With DFT-PBEsol, we obtain for the (100) surface plane of tetragonal NaLi2CrO4 (space group I-42m) (10.0 Å slab) a workfunction of 4.13 eV.
Calculations on rhombohedral Sr2CaP2O8 (space group R-3m) with DFT-PBEsol yield an electron effective mass m* of 0.49 mₑ.
Calculations on monoclinic La2AgAuSi2 (space group C2/m) with DFT-r2SCAN yield a density ρ of 7.517 g/cm^3, a mean nearest-neighbour distance of 2.784 angstrom, a cell parameter a of 18.34 angstrom, a b-axis length of 4.422 angstrom, a c lattice constant of 7.657 angstrom and a conventional unit cell angle β of 114.6 degrees.
Calculations on a boron atom occupying a carbon lattice site (BC) in a sheet of Sc4C2F3 (substituted fraction x = 1/8) with DFT-PBEsol yield an electronic density of states near the Fermi level (within about 0.4 eV) of 0.264 states/eV per atom.
Calculations on the (11-20) surface of Cr4AuGaC2 (space group P-6m2) (5.7 Å film) with DFT-HSE06 (remark: doubtful) yield a workfunction of 4.35 eV.
Calculations on a palladium atom occupying a bismuth lattice site (PdBi) in rhombohedral Ba2BiTaO6 (space group R-3) (substituted fraction x = 1/4) with DFT-HSE06 yield a largest single-site spin moment (m_max) of 1.552 μ_B.
Calculations on orthorhombic TaPt2Si3 (space group Pmc21) with HISS yield a calculated VBM–CBM gap of 0.00 eV.
With HSEsol+SOC, we obtain for the (11-20) surface plane of rhombohedral TaNb2C2 (space group R-3m) (6.3 Å slab) a workfunction of 3.41 eV.
Calculations on a neutral tellurium vacancy (VTe) (next to 3 Mo) in orthorhombic ordered W0.25Mo0.75STe (space group Pmm2) (24-atom host supercell, chemical potentials taken from the elemental phases) with DFT (LDA) (remark: doubtful: it includes the strain energy of another functional's geometry) yield a ΔEf of 2.96 eV.
Calculations on a bromine atom occupying a sulfur lattice site (BrS) (site 3 of 4) in monoclinic In5S7 (space group C2/m) (substituted fraction x = 1/21) with DFT-PBEsol yield an electronic density of states near the Fermi level (within about 0.4 eV) of 0.196 states/eV per atom.
Calculations on the (110) surface plane of tetragonal Hf5MnRh4 (space group P4/mmm) (4.5 Å slab) with DFT-PBEsol yield a magnetic moment of 0.21 Bohr magnetons per atom.
With LDA+U, we obtain for orthorhombic FeTi2O5 (space group Cmcm) a largest single-site spin moment (m_max) of 3.695 μ_B.